Relaxed structures from a DFT study of the aqueous cleavage of the Mo-O bond of MoO2(OH)-OMoO2OH (a cluster model of MoO3) by F⁻; 6 further explicit waters

They can include metastable forms and fragments. Learned potentials proposed many of the starting structures.

The reactants' complex (1 F, 14 H, 2 Mo and 13 O atoms, charge -1, singlet), relaxed in B3LYP-D4 in a continuum of water:
30
pbc="F F F"
O 2.823 -1.546 1.088
Mo 1.154 -1.171 1.372
O 0.165 -1.996 0.166
O 0.703 -1.717 2.941
O 0.918 0.705 1.234
Mo -0.231 2.096 1.83
O -1.203 2.646 0.482
O 0.705 3.416 2.431
O -1.27 1.51 3.094
F -0.018 0.556 -2.801
O 3.313 -0.858 -1.629
O 0.961 -1.628 -2.288
O 2.043 1.563 -1.327
O -2.433 -1.139 -0.095
O -1.978 0.978 -1.377
O -3.176 -0.371 2.403
H 0.593 -1.856 -1.372
H 1.284 1.302 -1.896
H 1.95 -1.392 -2.096
H 3.333 -1.17 -0.699
H -1.702 1.654 -0.681
H 0.513 -0.72 -2.549
H 1.728 1.376 -0.422
H 3.025 0.087 -1.546
H -2.718 -0.883 0.822
H -1.537 -1.533 0.02
H -2.185 0.091 -0.851
H -1.155 0.805 -1.987
H -2.51 0.295 2.694
H -3.094 -1.099 3.038

The products' complex (1 F, 14 H, 2 Mo and 13 O atoms, charge -1, singlet), relaxed in B3LYP-D4 in a continuum of water:
30
pbc="F F F"
O 2.199 2.511 0.598
Mo 0.577 2.056 0.165
O -0.254 1.447 1.584
O -0.348 3.536 -0.533
O 0.622 0.792 -1.026
Mo -1.796 -2.279 -1.683
O -3.03 -3.414 -2.067
O -0.257 -3.022 -1.963
O -1.933 -1.85 -0.001
F -1.993 -0.732 -2.76
O -0.147 -1.251 2.007
O 2.238 -1.666 1.242
O -2.75 2.69 -1.312
O 1.978 -1.53 -1.279
O 3.555 0.469 1.901
O -2.851 0.78 0.65
H -1.267 3.308 -0.881
H -0.762 -1.555 1.299
H 1.263 -1.523 1.578
H -0.207 -0.266 1.958
H 2.772 -0.836 1.502
H 2.174 -1.665 0.205
H -2.839 1.94 -0.667
H -2.686 2.269 -2.183
H 1.26 -2.15 -1.539
H 1.534 -0.646 -1.292
H 4.479 0.439 1.608
H 3.153 1.239 1.432
H -2.018 1.043 1.096
H -2.668 -0.135 0.359

An intermediate (1 F, 14 H, 2 Mo and 13 O atoms, charge -1, singlet), relaxed in B3LYP-D4 in a continuum of water:
30
pbc="F F F"
O 0.984 1.814 1.139
Mo 0.815 1.869 -0.605
O 2.375 1.662 -1.35
O 0.117 3.392 -1.065
O -0.311 0.503 -1.178
Mo -1.575 -0.891 -1.446
O -3.007 0.045 -1.402
O -1.307 -1.19 -3.102
O -1.634 -0.883 0.855
F -2.343 -2.608 -1.02
O 2.42 -0.258 2.219
O 2.551 -1.084 -2.039
O 0.607 -2.173 1.68
O 0.295 -2.175 -1.013
O -1.753 1.585 1.925
O -2.719 2.781 -0.412
H 2.589 -0.131 -1.805
H 0.669 -2.917 2.298
H -1.689 0.024 1.268
H -0.878 -1.344 1.292
H 3.353 -1.469 -1.654
H -2.86 1.928 -0.865
H 1.322 -1.527 1.929
H 1.953 0.525 1.837
H 0.479 -2.302 -0.05
H 1.125 -1.774 -1.388
H -0.794 1.771 1.857
H -2.142 2.08 1.166
H -1.862 3.104 -0.751
H 3.219 -0.357 1.679

The products' complex (1 F, 14 H, 2 Mo and 13 O atoms, charge -1, singlet), relaxed in B3LYP-D4 in a continuum of water:
30
pbc="F F F"
O -0.671 -2.163 1.447
Mo -1.354 -0.774 2.255
O -1.602 0.483 1.067
O -0.234 -0.188 3.436
O -2.999 -1.29 3.046
Mo 1.43 -0.516 -1.635
O 2.997 0.148 -1.595
O 0.83 -0.124 -3.194
O 0.561 0.817 -0.585
F 1.906 -2.343 -2.026
O -2.662 -0.014 -1.5
O 2.093 2.543 0.861
O -0.548 -1.664 -1.28
O 1.87 -1.444 0.457
O -1.354 1.678 -3.26
O 2.384 0.296 2.436
H 1.516 3.226 1.233
H -0.262 0.66 -0.061
H -1.352 -1.093 -1.437
H -2.286 0.665 -2.11
H 1.506 2 0.28
H 2.317 1.17 1.981
H -0.656 -1.988 -0.358
H -3.378 -0.748 3.761
H 1.087 -1.888 0.844
H 2.122 -0.77 1.152
H -1.746 1.731 -4.146
H -0.573 1.096 -3.365
H 1.523 0.187 2.891
H -2.466 0.309 -0.597

The reactants' complex (1 F, 14 H, 2 Mo and 13 O atoms, charge -1, singlet), relaxed in B3LYP-D4 in a continuum of water:
30
pbc="F F F"
O 2.578 -1.879 0.806
Mo 0.843 -1.771 0.945
O 0.094 -2.414 -0.517
O 0.287 -2.657 2.334
O 0.369 0 1.105
Mo -0.351 1.796 1.209
O -1.041 3.392 0.379
O 0.923 2.467 2.126
O -1.614 1.506 2.328
F -0.438 0.982 -2.696
O 1.005 1.993 -0.692
O 0.956 -0.938 -2.554
O -1.776 0.893 -0.412
O -2.637 -1.633 0.06
O 2.972 0.061 -1.15
O -2.274 -1.306 2.814
H 0.562 -1.56 -1.868
H -1.386 0.892 -1.32
H -0.409 3.919 -0.135
H 1.768 1.371 -0.714
H 1.793 -0.585 -2.119
H 0.283 -0.067 -2.648
H -2.093 -0.034 -0.248
H 0.501 1.774 -1.514
H -2.575 -1.605 1.045
H -1.819 -2.088 -0.221
H 3.853 0.233 -1.516
H 3.082 -0.615 -0.443
H -2.044 -0.358 2.764
H -1.413 -1.769 2.852

The reactants' complex (1 F, 14 H, 2 Mo and 13 O atoms, charge -1, singlet), relaxed in B3LYP-D4 in a continuum of water:
30
pbc="F F F"
O 1.71 0.938 1.725
Mo 0.774 1.88 0.542
O 1.848 2.663 -0.569
O -0.193 3.06 1.372
O -0.311 0.76 -0.428
Mo -1.61 -0.452 -1.189
O -2.917 0.631 -1.354
O -0.946 -0.587 -2.761
O -2.156 -0.595 1.072
F 3.697 -0.289 1.082
O 0.162 -1.407 2.301
O 1.735 0.845 -2.91
O -2.698 1.901 1.984
O 0.125 -1.909 -0.421
O 2.531 -1.261 -1.291
O -2.512 -2.15 -1.124
H 1.749 1.568 -2.254
H -1.868 2.393 1.797
H -2.387 0.313 1.409
H -1.386 -0.883 1.625
H 1.045 -1.674 -0.757
H -3.036 -2.304 -0.321
H -3.371 2.329 1.432
H 0.693 -0.584 2.301
H -0.038 -2.825 -0.694
H 3.02 -0.905 -0.523
H 0.806 0.551 -2.938
H 2.352 -0.487 -1.877
H 2.88 0.234 1.374
H 0.302 -1.757 1.394
